PBEsol run on Rh (Fm-3m, #225), kink in the [1-10]-oriented step on the (110) surface, for the rhodium atom having 8 neighbors in a 3.20 Å radius, on the unreconstructed high-index (15 17 -3) face with one kink every 8.0 Å and 10.1 Å wide terraces finished: outward displacement from the bulk site (normal to the vicinal surface) = -0.07 Å, mean change in its bond lengths from the bulk = -1.3 %, centre of its occupied d states (relative to the Fermi level) = -2.50 eV
PBEsol run on TiN (Fm-3m, #225), kink in the [010]-oriented step on the (100) surface, unreconstructed stepped (13 -1 3) surface, kink–kink distance 6.3 Å, terrace width 9.1 Å, kink enriched in nitrogen by 0.5 atoms with respect to bulk and terrace stoichiometry, mean of the N atoms having 5 neighbours inside 2.53 Å finished: outward displacement from the bulk site (normal to the vicinal surface) = 0.02 Å, mean change in its bond lengths from the bulk = -0.4 %